Relaxed structures from a DFT study of these cases:
- an O vacancy with added F near the interface of amorphous Al2O3 on amorphous SiO2
- an O vacancy near the interface of amorphous Al2O3 on amorphous SiO2

They can include metastable forms and reference structures, such as a clean host or a free molecule. Learned potentials proposed many of the starting structures, and made any amorphous part.

A periodic cell (Al52FO147Si35, charge +2, net moment 1 μB), relaxed in r2SCAN:
235
Lattice="11 0 0 0 11 0 0 0 24.3453" pbc="T T T"
Al 5.272 0.989 0.128
Al 2.472 2.96 0.128
Si 7.229 7.392 0.103
O 3.019 6.33 0.201
Al 6.156 3.856 0.253
O 4.27 8.706 0.306
O 1.054 1.959 0.394
Si 8.961 5.142 0.359
O 4.024 2.157 0.504
O 2.493 10.3 0.579
Al 0.995 0.207 0.763
Al 10.505 2.79 0.848
O 9.295 1.634 1.141
O 7.712 4.311 1.054
F 6.131 6.612 1.109
Al 9.887 7.75 1.201
O 8.104 8.287 1.17
O 9.54 6.034 1.625
O 1.907 7.986 1.644
Al 3.918 9.935 1.637
O 5.158 0.206 1.73
O 2.632 3.742 1.767
O 5.525 3.93 1.919
Al 2.398 6.283 1.888
Al 4.137 2.949 2.203
O 10.904 3.519 2.412
O 0.681 10.833 2.496
Al 8.522 1.25 2.594
O 10.539 8.506 2.585
O 5.785 8.453 2.83
Al 7.42 9.075 2.771
O 7.504 10.817 2.76
Al 7.126 4.098 2.911
O 1.172 5.539 2.912
Al 5.388 6.781 2.948
Al 1.292 9.144 2.863
Al 10.324 5.142 2.956
O 7.115 2.258 3.13
Al 1.5 3.678 3.203
O 3.673 6.418 3.173
O 3.105 9.82 3.183
Al 5.934 0.87 3.275
O 4.419 1.991 3.643
O 8.736 4.422 3.644
O 6.328 5.577 3.84
Al 0.362 0.823 3.918
O 1.662 1.986 3.891
O 9.647 1.327 3.955
O 8.376 8.343 4.034
O 10.171 6.241 4.319
Al 10.204 7.981 4.314
O 2.755 4.063 4.427
O 0.994 8.508 4.503
Al 3.868 10.259 4.701
O 5.555 10.8 4.663
Al 3.012 5.746 4.79
Al 3.158 2.324 4.996
Al 9.125 5.156 5.332
Al 9.438 2.33 5.406
O 10.873 3.334 5.386
O 0.266 10.857 5.45
O 2.996 0.515 5.596
O 3.562 8.774 5.626
Al 6.216 5.91 5.724
O 4.41 5.689 5.799
Al 7.883 8.188 5.757
O 7.981 6.354 5.942
O 8.389 3.608 6.021
Al 1.872 8.308 5.98
O 1.99 6.564 6.132
O 6.094 7.712 6.087
O 7.992 10.013 6.066
O 9.836 8.314 6.155
Al 6.52 10.998 6.209
Al 9.707 10.396 6.438
Al 1.605 0.127 6.595
O 6.577 1.642 6.573
O 9.519 1.205 6.733
O 3.535 2.945 6.678
O 10.284 5.465 6.713
Al 4.741 8.491 6.897
Al -0.001 3.916 7.02
O 6.112 4.565 6.979
Al 7.126 3.141 7.135
O 5.626 9.96 7.249
Al 4.354 4.527 7.259
O 1.688 9.493 7.356
Al 9.839 6.914 7.615
O 1.276 1.447 7.691
O 1.567 4.221 7.675
Al 1.865 5.932 7.868
O 10.132 10.457 8.183
Al 10.525 1.294 8.338
Al 2.535 2.785 8.251
O 3.578 5.867 8.324
O 10.139 3.095 8.356
O 0.475 6.959 8.447
O 8.766 8.112 8.501
O 4.002 8.743 8.522
O 8.732 5.686 8.731
O 7.375 3.284 8.934
O 4.267 3.602 8.961
Al 2.439 9.383 9.021
Al 5.707 9.607 9
Al 8.934 9.701 9.225
Al 8.995 4.034 9.334
O 7.324 10.384 9.325
Al 7.747 6.986 9.39
O 6.223 7.906 9.597
O 5.056 0.124 9.705
Al 5.849 3.64 9.821
O 1.935 2.71 9.934
O 2.434 10.86 9.968
Al 3.743 5.322 10.129
O 1.768 5.446 10.129
O 10.846 1.023 10.177
Al 0.69 6.878 10.231
O 1.909 8.2 10.304
O 5.636 5.285 10.373
Al 6.667 0.653 10.51
Al 1.59 1.23 10.835
O 9.51 9.871 10.842
O 8.302 1.229 10.903
O 9.805 4.153 10.876
O 5.922 2.41 11.098
O 7.79 6.747 11.124
O 4.013 6.85 11.126
Al 4.038 10.842 11.115
Si 9.659 0.423 11.208
Al 1.52 3.945 11.247
Al 5.869 6.967 11.207
O 10.326 7.27 11.161
Si 2.954 7.981 11.615
O 3.318 4.152 11.669
O 3.735 9.311 11.847
O 5.811 10.938 11.939
O 3.059 0.951 12.095
Si 9.064 7.086 12.133
O 0.943 2.396 12.197
O 7.603 3.99 12.199
Si 9.182 4.295 12.37
O 0.905 5.039 12.523
Si 6.442 2.981 12.591
O 10.196 0.633 12.714
O 2.015 7.41 12.781
O 6.049 7.79 12.759
O 9.277 5.76 13.025
O 8.604 8.266 13.127
Si 10.79 2.02 13.326
O 5.318 3.9 13.307
Si 3.711 4.031 13.269
O 9.745 3.219 13.403
Si 6.106 0.267 13.501
O 6.867 1.714 13.504
Si 1.648 6.021 13.565
Si 3.244 1.104 13.732
Si 7.112 8.441 13.787
O 3.127 2.697 13.997
O 3.054 5.308 14.027
O 6.927 10.042 14.104
O 4.668 0.506 14.191
O 2.149 0.232 14.52
O 0.657 6.411 14.75
O 0.159 1.757 14.863
O 7.056 7.743 15.238
Si 1.056 0.664 15.642
Si 10.974 6.546 16.198
O 0.236 10.407 16.192
O 9.786 5.464 16.424
O 10.343 8.022 16.43
Si 6.864 7.876 16.831
O 1.786 1.365 16.875
O 5.384 7.336 17.2
O 1.143 6.309 17.274
Si 10.68 9.354 17.285
O 7.092 9.454 17.277
O 8.184 1.214 17.641
O 7.785 6.762 17.557
Si 8.822 5.545 17.734
O 1.681 3.787 17.762
O 8.167 4.045 17.933
O 3.21 8.383 17.936
O 9.431 9.977 18.085
Si 7.957 10.609 18.079
Si 1.819 2.255 18.199
Si 1.862 5.299 18.288
O 3.421 5.746 18.297
Si 4.229 7.165 18.282
O 0.701 8.973 18.468
Si 7.989 2.564 18.591
O 3.239 2.016 18.941
O 9.736 6.072 18.972
Si 2.192 8.99 19.028
O 6.488 2.307 19.199
O 0.685 1.741 19.275
O 2.572 10.505 19.359
O 7.225 10.78 19.537
O 1.125 5.353 19.744
O 4.782 7.327 19.822
O 9.002 2.544 19.893
Si 3.266 0.794 20.002
Si 6.286 0.976 20.118
O 4.785 0.45 20.305
Si 10.666 5.848 20.272
O 2.362 8.058 20.352
Si 0.724 1.426 20.879
Si 3.737 7.55 21.043
O 9.77 4.819 21.14
Si 9.562 3.255 21.246
O 2.306 1.223 21.273
O 10.914 7.037 21.306
O 10.849 0.168 21.389
O 6.643 1.391 21.62
O 0.015 2.657 21.653
O 3.584 6.242 21.973
O 4.286 8.746 22.005
O 9.801 9.054 22.314
O 8.487 3.011 22.458
Si 10.98 7.954 22.617
Si 10.027 10.602 22.678
Si 7.668 1.669 22.787
O 8.614 0.387 22.943
O 1.498 8.438 22.921
O 2.613 4.094 23.227
Si 3.611 5.35 23.318
Si 5.12 9.151 23.29
O 6.477 8.259 23.376
O 5.379 10.708 23.376
O 5.128 4.827 23.629
O 8.092 6.209 23.8
O 10.544 7.316 24.043
O 6.618 2.121 24.064
O 10.816 10.578 24.07
O 10.108 4.182 24.207
Al 2.447 8.413 24.339

A periodic cell (Al52FO147Si35, charge +1), relaxed in HSE06:
235
Lattice="11 0 0 0 11 0 0 0 24.3453" pbc="T T T"
Al 5.303 1.03 0.137
Al 2.53 3.059 0.177
Al 6.257 3.878 0.242
O 4.293 8.777 0.185
O 1.095 2.076 0.407
Si 9.028 5.232 0.357
O 4.061 2.195 0.486
O 3.318 6.152 0.481
O 2.631 10.476 0.632
Al 1.11 0.347 0.806
Al 10.568 2.905 0.906
O 7.78 4.398 1.038
F 6.294 6.723 0.967
O 8.193 8.426 1.005
Al 9.948 7.831 1.15
O 9.355 1.744 1.161
O 9.585 6.135 1.627
O 2.044 8.129 1.592
Al 4.224 9.805 1.747
O 5.228 0.298 1.76
O 2.702 3.699 1.86
O 5.614 3.864 1.887
Al 2.56 6.468 2.007
Al 4.213 2.923 2.195
O 10.981 3.644 2.462
O 10.625 8.627 2.502
O 0.791 10.973 2.529
Al 8.556 1.337 2.588
O 5.701 8.684 2.568
Al 7.444 9.176 2.552
O 7.552 10.896 2.738
Al 1.392 9.264 2.837
Al 7.13 4.182 2.905
O 1.273 5.668 2.93
Al 10.348 5.243 2.982
O 7.169 2.316 3.213
O 3.182 9.899 3.177
Al 5.979 0.934 3.321
Al 1.596 3.853 3.253
O 3.691 6.73 3.452
Al 5.415 7.213 3.55
O 8.722 4.527 3.643
O 4.456 2.066 3.706
O 8.33 8.298 3.765
Al 0.421 0.97 3.933
O 9.697 1.411 3.922
O 6.228 5.585 3.86
O 1.689 2.173 4.006
Al 10.253 8.059 4.191
O 10.186 6.328 4.347
O 1.044 8.544 4.43
O 2.867 4.256 4.531
Al 3.83 10.366 4.724
O 5.526 10.849 4.684
Al 3.185 2.443 5.037
Al 3.032 5.937 4.952
O 5.982 7.789 5.23
Al 9.377 2.428 5.338
Al 9.094 5.237 5.322
O 10.771 3.465 5.385
O 0.315 10.942 5.407
Al 7.907 8.279 5.485
O 3.461 8.869 5.595
O 3.009 0.617 5.651
Al 6.227 5.867 5.657
O 9.796 8.568 5.878
O 7.947 10.08 5.865
O 8.256 3.639 5.986
O 7.892 6.477 6.004
Al 1.779 8.396 5.979
O 4.428 6.184 6.12
Al 6.451 10.89 6.249
O 1.937 6.663 6.262
Al 9.674 10.434 6.274
Al 1.59 0.188 6.596
O 9.48 1.25 6.622
Al 4.667 8.171 6.643
O 3.454 3.053 6.731
O 6.459 1.501 6.779
O 5.966 4.471 6.806
O 10.174 5.492 6.76
Al 10.892 3.937 7.036
Al 7.025 3.069 7.1
O 5.783 9.496 7.113
Al 4.304 4.547 7.406
O 1.614 9.552 7.358
O 1.205 1.487 7.685
O 1.439 4.248 7.726
Al 9.748 6.709 7.878
Al 1.788 5.938 7.969
O 10.009 10.472 8.055
Al 10.431 1.277 8.258
Al 2.418 2.818 8.262
O 10.025 3.069 8.341
O 3.936 8.614 8.345
O 3.48 5.794 8.452
O 8.725 8.028 8.488
O 0.382 6.893 8.583
O 7.267 3.303 8.897
O 8.64 5.618 8.852
Al 5.622 9.388 8.888
O 4.237 3.552 9
Al 2.436 9.324 8.962
Al 8.88 9.662 9.111
O 7.233 10.231 9.222
Al 8.897 3.939 9.382
Al 7.697 6.968 9.47
O 6.136 7.769 9.613
O 4.984 10.905 9.634
O 1.881 2.683 9.95
Al 5.789 3.573 9.865
O 2.395 10.791 9.937
O 10.792 0.968 10.097
Al 3.666 5.252 10.229
O 1.703 5.396 10.234
O 1.908 8.156 10.275
Al 6.602 0.482 10.409
Al 0.672 6.843 10.368
O 5.563 5.197 10.461
O 8.23 1.129 10.727
O 9.477 9.797 10.717
Al 1.53 1.165 10.782
O 9.756 4.064 10.895
Si 9.59 0.343 11.089
O 5.857 2.292 11.072
Al 3.977 10.745 11.082
O 7.73 6.7 11.182
O 3.976 6.803 11.168
O 10.264 7.191 11.232
Al 1.447 3.874 11.311
Al 5.818 6.872 11.271
Si 2.902 7.926 11.62
O 3.268 4.075 11.696
O 3.633 9.268 11.91
O 5.765 10.834 11.879
O 3.03 0.903 12.045
O 7.547 3.876 12.148
O 0.866 2.258 12.174
Si 9.007 6.998 12.195
Si 9.12 4.196 12.383
O 10.059 0.547 12.618
Si 6.392 2.862 12.555
O 0.856 4.843 12.664
O 1.893 7.269 12.678
O 5.98 7.686 12.818
O 9.188 5.649 13.058
O 8.553 8.179 13.181
Si 10.691 1.889 13.275
O 5.282 3.773 13.303
Si 3.678 3.96 13.285
Si 6.058 0.17 13.441
O 6.846 1.599 13.448
O 9.655 3.092 13.396
Si 1.609 5.91 13.573
Si 3.201 1.044 13.68
Si 7.049 8.351 13.814
O 3.069 2.628 13.988
O 3.062 5.267 14.024
O 4.628 0.452 14.126
O 6.856 9.957 14.08
O 2.124 0.169 14.485
O 0.057 1.589 14.803
O 0.698 6.41 14.782
O 7.018 7.698 15.281
Si 1.04 0.606 15.609
Si 0.036 6.522 16.234
O 0.3 10.346 16.239
O 9.851 5.44 16.458
O 10.401 7.987 16.5
O 1.76 1.407 16.785
Si 6.894 7.848 16.875
O 1.211 6.277 17.297
O 5.439 7.29 17.293
Si 10.733 9.32 17.344
O 7.146 9.43 17.288
O 7.847 6.748 17.573
O 8.244 1.198 17.657
O 1.678 3.762 17.809
Si 8.881 5.536 17.758
O 8.222 4.037 17.933
O 3.249 8.295 17.98
O 9.478 9.958 18.118
Si 8.004 10.591 18.089
Si 1.834 2.212 18.157
Si 1.901 5.266 18.326
O 3.47 5.669 18.33
Si 4.271 7.089 18.35
O 0.759 8.969 18.531
Si 8.059 2.559 18.596
O 3.272 1.957 18.851
O 9.785 6.07 18.998
Si 2.26 8.949 19.065
O 0.73 1.65 19.233
O 6.566 2.314 19.212
O 2.705 10.453 19.348
O 7.25 10.768 19.526
O 1.166 5.361 19.776
O 9.082 2.566 19.883
O 4.809 7.231 19.89
Si 3.329 0.786 19.964
Si 6.361 0.987 20.131
O 4.846 0.531 20.331
Si 10.713 5.866 20.305
O 2.423 8.038 20.398
Si 0.783 1.43 20.852
Si 3.803 7.58 21.115
O 2.363 1.222 21.218
Si 9.639 3.27 21.24
O 9.811 4.842 21.166
O 10.971 7.069 21.323
O 10.898 0.218 21.436
O 6.791 1.355 21.617
O 0.123 2.713 21.569
O 4.388 8.885 21.893
O 3.668 6.398 22.189
O 9.898 9.095 22.376
O 8.605 2.978 22.465
Si 0.081 7.992 22.63
Si 10.126 10.639 22.747
Si 7.759 1.661 22.823
O 1.583 8.544 22.901
O 8.706 0.389 23.043
Si 5.201 9.214 23.214
O 2.709 4.169 23.264
O 6.554 8.317 23.25
O 5.491 10.758 23.388
O 5.275 4.795 23.548
Si 3.756 5.382 23.456
O 8.251 6.294 23.726
O 6.691 2.134 24.061
O 10.704 7.348 24.057
O 10.97 10.635 24.108
O 10.176 4.264 24.233
Si 7.314 7.452 24.328
Al 2.464 8.804 24.331

A periodic cell (Al52FO147Si35, charge +1), relaxed in HSE06:
235
Lattice="11 0 0 0 11 0 0 0 24.3453" pbc="T T T"
Al 2.425 8.419 0.021
Al 5.269 0.988 0.141
Si 7.218 7.385 0.14
Al 2.466 2.956 0.159
O 3.005 6.327 0.231
Al 6.13 3.848 0.277
O 4.244 8.718 0.318
O 1.044 1.958 0.407
Si 8.938 5.129 0.38
O 4.027 2.16 0.515
O 2.465 10.301 0.596
Al 0.969 0.21 0.787
Al 10.492 2.785 0.874
O 7.688 4.302 1.064
F 6.121 6.61 1.127
O 9.295 1.616 1.165
Al 9.871 7.732 1.237
O 8.095 8.275 1.202
O 9.536 6.015 1.631
O 5.14 0.202 1.738
O 1.9 7.992 1.669
Al 3.888 9.946 1.651
O 2.628 3.72 1.788
O 5.516 3.914 1.942
Al 2.388 6.291 1.923
Al 4.129 2.939 2.232
O 10.903 3.513 2.42
O 0.665 10.833 2.516
Al 8.508 1.243 2.613
O 10.533 8.501 2.605
Al 7.406 9.069 2.803
O 7.486 10.81 2.768
Al 7.125 4.088 2.939
O 1.166 5.525 2.915
O 5.78 8.438 2.852
Al 1.274 9.145 2.892
Al 10.299 5.123 2.984
Al 5.374 6.776 3
O 7.095 2.241 3.134
Al 1.49 3.679 3.221
O 3.659 6.419 3.204
O 3.092 9.827 3.199
Al 5.919 0.859 3.291
O 4.406 1.975 3.66
O 8.728 4.385 3.653
Al 0.349 0.833 3.939
O 1.657 1.985 3.901
O 6.315 5.563 3.857
O 9.634 1.323 3.967
O 8.369 8.344 4.05
O 10.165 6.234 4.319
Al 10.196 7.958 4.338
O 2.754 4.058 4.434
O 0.988 8.5 4.524
Al 3.853 10.26 4.721
O 5.541 10.795 4.677
Al 3 5.737 4.824
Al 3.14 2.32 5.013
Al 9.126 5.155 5.336
Al 9.425 2.353 5.404
O 10.861 3.343 5.384
O 0.257 10.853 5.456
O 2.977 0.512 5.609
O 3.553 8.773 5.638
Al 6.213 5.898 5.744
O 4.408 5.681 5.809
Al 7.884 8.18 5.774
O 7.971 6.349 5.945
O 8.37 3.613 6.031
Al 1.865 8.297 6.002
O 6.087 7.702 6.101
O 7.978 10.011 6.071
O 1.992 6.559 6.164
O 9.819 8.313 6.161
Al 6.511 10.994 6.227
Al 9.689 10.406 6.435
Al 1.586 0.12 6.608
O 6.567 1.633 6.585
O 9.512 1.213 6.719
O 3.522 2.941 6.687
O 10.271 5.468 6.726
Al 4.734 8.483 6.905
Al 10.979 3.925 7.015
O 6.097 4.552 6.986
Al 7.115 3.133 7.138
Al 4.343 4.521 7.272
O 5.617 9.95 7.256
O 1.684 9.49 7.368
Al 9.821 6.89 7.638
O 1.263 1.443 7.695
O 1.549 4.213 7.671
Al 1.851 5.913 7.921
O 10.108 10.467 8.173
Al 10.508 1.3 8.329
Al 2.514 2.789 8.251
O 3.575 5.855 8.328
O 10.12 3.096 8.351
O 0.456 6.952 8.467
O 8.753 8.108 8.502
O 3.995 8.736 8.524
O 8.705 5.689 8.741
O 7.361 3.284 8.935
O 4.262 3.594 8.966
Al 2.436 9.376 9.031
Al 5.703 9.593 9.008
Al 8.926 9.698 9.223
Al 8.977 4.038 9.328
O 7.313 10.374 9.322
Al 7.742 6.991 9.409
O 6.216 7.9 9.609
O 5.05 0.104 9.713
Al 5.84 3.636 9.827
O 1.93 2.712 9.936
O 2.425 10.857 9.967
Al 3.739 5.319 10.125
O 1.764 5.445 10.108
O 10.83 1.024 10.163
Al 0.679 6.871 10.251
O 1.901 8.194 10.305
O 5.626 5.278 10.38
Al 6.662 0.634 10.513
Al 1.572 1.228 10.822
O 9.523 9.862 10.823
O 8.289 1.212 10.904
O 9.773 4.151 10.872
O 5.917 2.401 11.098
O 7.778 6.74 11.136
O 4.007 6.846 11.119
Al 4.022 10.829 11.114
Si 9.647 0.407 11.19
Al 5.862 6.959 11.218
O 10.311 7.252 11.172
Al 1.52 3.952 11.255
Si 2.944 7.968 11.614
O 3.318 4.152 11.666
O 3.71 9.305 11.844
O 5.795 10.929 11.941
O 3.054 0.943 12.091
Si 9.053 7.069 12.143
O 0.936 2.372 12.184
O 7.59 3.976 12.218
Si 9.17 4.284 12.37
O 0.907 4.989 12.549
Si 6.432 2.964 12.592
O 10.188 0.617 12.695
O 2.007 7.384 12.77
O 6.018 7.77 12.77
O 9.259 5.742 13.033
O 8.584 8.242 13.14
Si 10.778 2.003 13.3
O 5.307 3.877 13.311
Si 3.702 4.026 13.265
O 9.73 3.194 13.389
Si 6.091 0.251 13.499
O 6.849 1.698 13.508
Si 1.638 5.989 13.549
Si 3.239 1.099 13.721
Si 7.085 8.419 13.778
O 3.12 2.689 13.989
O 3.057 5.301 14.027
O 6.906 10.023 14.098
O 4.656 0.497 14.193
O 2.149 0.228 14.518
O 0.141 1.734 14.84
O 0.675 6.412 14.753
O 7.023 7.739 15.241
Si 1.051 0.664 15.623
Si 10.987 6.55 16.188
O 0.254 10.407 16.201
O 9.797 5.473 16.429
O 10.361 8.024 16.436
O 1.772 1.392 16.847
Si 6.851 7.871 16.828
O 5.381 7.331 17.232
O 1.144 6.312 17.277
O 7.089 9.447 17.276
Si 10.688 9.357 17.285
O 7.778 6.758 17.546
O 8.171 1.215 17.624
Si 8.822 5.553 17.725
O 1.662 3.794 17.781
O 8.17 4.049 17.917
O 3.207 8.369 17.958
O 9.432 9.986 18.068
Si 7.954 10.608 18.061
Si 1.81 2.257 18.18
Si 1.848 5.305 18.296
O 3.41 5.737 18.314
Si 4.223 7.151 18.303
O 0.702 8.985 18.48
Si 7.989 2.567 18.569
O 3.233 2.017 18.912
O 9.717 6.084 18.975
Si 2.192 8.99 19.039
O 6.495 2.316 19.191
O 0.688 1.723 19.254
O 2.584 10.504 19.349
O 7.22 10.787 19.515
O 1.104 5.373 19.747
O 4.767 7.302 19.846
O 9.008 2.545 19.863
Si 3.264 0.803 19.977
Si 6.288 0.982 20.1
O 4.783 0.471 20.28
Si 10.644 5.858 20.275
O 2.366 8.075 20.374
Si 0.725 1.435 20.86
O 9.744 4.819 21.123
Si 3.73 7.543 21.068
O 2.307 1.234 21.246
Si 9.556 3.254 21.218
O 10.891 7.026 21.332
O 10.847 0.194 21.393
O 6.643 1.371 21.608
O 0.021 2.681 21.608
O 3.566 6.242 22.003
O 4.301 8.732 22.021
O 9.813 9.072 22.296
O 8.486 2.992 22.424
Si 10.964 7.959 22.634
Si 10.028 10.615 22.676
Si 7.66 1.665 22.776
O 8.612 0.39 22.942
O 1.487 8.419 22.943
O 2.6 4.092 23.258
Si 5.111 9.149 23.315
Si 3.593 5.35 23.351
O 6.47 8.266 23.422
O 5.364 10.706 23.39
O 5.108 4.822 23.651
O 8.077 6.207 23.826
O 6.609 2.12 24.049
O 10.508 7.349 24.06
O 10.818 10.592 24.061
O 10.07 4.16 24.219

A periodic cell (Al52O148Si35), relaxed in r2SCAN:
235
Lattice="11 0 0 0 11 0 0 0 24.3453" pbc="T T T"
Al 2.492 2.917 0.115
Al 5.265 0.922 0.153
Si 7.135 7.28 0.189
O 1.012 1.997 0.343
Al 6.202 3.855 0.272
O 3.173 6.09 0.298
O 4.235 8.743 0.286
Si 8.97 5.155 0.359
O 4.036 2.099 0.502
O 2.477 10.48 0.53
Al 0.962 0.275 0.78
Al 10.508 2.839 0.854
O 9.331 1.643 1.149
O 7.775 4.251 1.061
O 8.095 8.308 1.145
O 6.147 6.504 1.174
Al 9.857 7.777 1.171
O 9.553 6.056 1.617
O 1.942 8.057 1.552
O 5.241 0.168 1.766
O 2.636 3.631 1.769
Al 2.435 6.36 1.841
O 5.553 3.861 1.923
Al 4.362 9.617 1.891
Al 4.155 2.889 2.182
O 10.921 3.55 2.418
O 10.552 8.532 2.547
O 0.694 10.873 2.518
Al 8.547 1.271 2.601
O 5.693 8.566 2.703
Al 7.437 9.092 2.698
Al 5.435 6.728 2.753
Al 1.329 9.185 2.815
O 7.551 10.827 2.786
Al 7.153 4.124 2.913
O 1.222 5.573 2.861
Al 10.34 5.178 2.952
O 7.149 2.268 3.172
Al 1.531 3.712 3.177
O 3.699 6.503 3.154
O 3.163 9.808 3.173
Al 5.968 0.895 3.301
O 8.757 4.434 3.646
O 4.433 1.982 3.66
O 6.312 5.595 3.841
Al 0.377 0.865 3.936
O 1.674 2.025 3.915
O 9.663 1.35 3.963
O 8.333 8.337 3.989
O 10.21 6.273 4.309
Al 10.213 8 4.268
O 2.782 4.107 4.409
O 1.006 8.559 4.461
Al 3.037 5.802 4.732
Al 3.855 10.312 4.71
O 5.56 10.807 4.67
Al 3.158 2.37 4.993
Al 9.136 5.192 5.304
Al 9.428 2.373 5.396
O 10.88 3.332 5.408
O 0.273 10.887 5.461
O 2.994 0.554 5.615
O 3.552 8.823 5.63
Al 6.205 5.94 5.681
Al 7.881 8.211 5.721
O 4.393 5.746 5.805
O 7.984 6.385 5.937
Al 1.861 8.348 5.946
O 8.377 3.644 6.024
O 7.986 10.035 6.048
O 1.981 6.606 6.091
O 6.093 7.747 6.056
O 9.832 8.357 6.114
Al 6.519 0.019 6.216
Al 9.702 10.419 6.414
Al 1.601 0.158 6.606
O 6.552 1.661 6.595
O 9.497 1.228 6.72
O 3.518 2.988 6.68
O 10.283 5.49 6.707
Al 4.737 8.506 6.878
Al 10.974 3.942 7.019
O 6.093 4.597 6.964
Al 7.108 3.173 7.118
Al 4.336 4.575 7.243
O 5.623 9.973 7.247
O 1.679 9.513 7.351
Al 9.816 6.918 7.596
O 1.266 1.469 7.706
O 1.539 4.253 7.683
Al 1.842 5.966 7.802
Al 2.513 2.828 8.249
O 10.119 10.476 8.164
Al 10.501 1.315 8.32
O 3.54 5.897 8.316
O 10.12 3.112 8.359
O 0.463 6.976 8.436
O 8.756 8.125 8.485
O 3.998 8.755 8.513
O 8.713 5.702 8.733
O 7.351 3.309 8.928
O 4.244 3.639 8.964
Al 2.43 9.387 9.008
Al 5.7 9.613 8.991
Al 8.926 9.716 9.205
Al 8.975 4.051 9.329
O 7.314 10.401 9.306
Al 7.744 7.005 9.393
O 6.22 7.923 9.606
O 5.042 0.124 9.704
Al 5.828 3.659 9.815
O 1.925 2.731 9.941
O 2.42 10.864 9.965
Al 3.711 5.341 10.114
O 10.824 1.036 10.164
O 1.756 5.457 10.171
Al 0.683 6.881 10.217
O 1.896 8.212 10.295
O 5.619 5.299 10.378
Al 6.658 0.658 10.496
Al 1.569 1.241 10.813
O 9.507 9.871 10.818
O 8.284 1.238 10.906
O 9.786 4.158 10.875
O 5.907 2.418 11.09
O 7.783 6.751 11.125
O 4.004 6.87 11.114
Al 4.017 10.836 11.108
Si 9.639 0.419 11.189
Al 5.861 6.975 11.212
O 10.322 7.255 11.159
Al 1.511 3.962 11.275
Si 2.931 7.983 11.611
O 3.32 4.154 11.677
O 3.692 9.322 11.866
O 5.803 10.931 11.929
O 3.064 0.967 12.085
Si 9.061 7.079 12.131
O 0.931 2.364 12.194
O 7.593 3.993 12.207
Si 9.177 4.292 12.373
Si 6.435 2.977 12.582
O 0.902 4.953 12.611
O 10.171 0.616 12.703
O 1.993 7.381 12.761
O 6.026 7.78 12.773
O 9.265 5.755 13.033
O 8.597 8.257 13.13
Si 10.771 2.001 13.311
O 5.314 3.884 13.32
Si 3.707 4.038 13.272
O 9.72 3.194 13.397
Si 6.098 0.259 13.487
O 6.861 1.706 13.493
Si 1.642 5.992 13.565
Si 3.24 1.113 13.718
Si 7.099 8.428 13.78
O 3.118 2.702 14.004
O 3.078 5.324 14.037
O 6.914 10.034 14.1
O 4.662 0.51 14.184
O 2.149 0.234 14.511
O 0.694 6.433 14.776
O 0.133 1.727 14.854
O 7.053 7.747 15.246
Si 1.052 0.654 15.631
Si 0.007 6.54 16.215
O 0.259 10.388 16.202
O 9.823 5.45 16.441
O 10.363 8.008 16.466
Si 6.881 7.866 16.84
O 1.777 1.366 16.863
O 5.411 7.318 17.237
O 1.167 6.298 17.302
Si 10.709 9.343 17.308
O 7.121 9.443 17.295
O 7.812 6.748 17.551
O 8.217 1.206 17.652
Si 8.856 5.542 17.748
O 1.703 3.771 17.777
O 8.202 4.039 17.947
O 3.24 8.362 17.963
O 9.462 9.974 18.107
Si 7.985 10.601 18.096
Si 1.829 2.233 18.201
Si 1.877 5.281 18.315
O 3.438 5.724 18.322
Si 4.254 7.141 18.32
O 0.734 8.966 18.488
Si 8.019 2.557 18.607
O 3.257 1.977 18.921
O 9.76 6.083 18.985
Si 2.222 8.958 19.061
O 6.51 2.301 19.193
O 0.706 1.712 19.28
O 2.605 10.471 19.398
O 7.25 10.78 19.547
O 1.124 5.314 19.761
O 9.022 2.531 19.91
O 4.803 7.29 19.856
Si 3.289 0.779 20.011
Si 6.313 0.98 20.133
O 4.812 0.452 20.305
Si 10.674 5.834 20.298
O 2.389 8.006 20.366
Si 0.751 1.445 20.9
O 9.736 4.82 21.138
Si 3.762 7.514 21.093
O 2.335 1.231 21.271
Si 9.575 3.25 21.27
O 10.958 7.012 21.328
O 10.866 0.218 21.45
O 6.672 1.411 21.622
O 0.064 2.714 21.622
O 3.615 6.218 22.024
O 4.309 8.753 21.996
O 9.852 9.061 22.266
O 8.533 2.959 22.489
Si 0.02 7.966 22.621
Si 10.032 10.592 22.71
Si 7.67 1.64 22.828
O 1.532 8.488 22.895
O 8.601 0.342 22.952
O 2.671 4.001 23.171
Si 3.682 5.252 23.338
Si 5.161 9.115 23.293
O 6.476 8.191 23.397
O 5.463 10.67 23.372
O 5.203 4.682 23.509
O 8.125 6.212 23.8
O 10.586 7.351 24.044
O 6.634 2.072 24.095
O 10.788 10.548 24.119
O 10.132 4.216 24.193
Al 2.398 8.819 24.332
